DFT results

| Compound | Case | Theory | Remark | Segregation energy from the film's middle (negative if favorable) [eV per Be] |
|---|---|---|---|---|
| polar o-phase (Pca21) Hf₀.₅Zr₀.₅O₂ (001) film with 6 layers of metal ions and vacuum on both sides | P ∥ c, Hf/Zr layer-ordered, 1×2 supercell, passivated by 2 OH⁻ on the +P face and 2 H⁺ on the −P face, 1 Be_Hf + 1 V_O per 53 Å², dopants in the top cation layer of the −P face | LDA on r2SCAN+rVV10 geometries | the same calculation in r2SCAN+rVV10 missed its lab check; includes a lasting rearrangement of the host; the doped film is only metastable with the dopants in the middle; includes a rearrangement of a face with the dopants in the middle | -1.961 |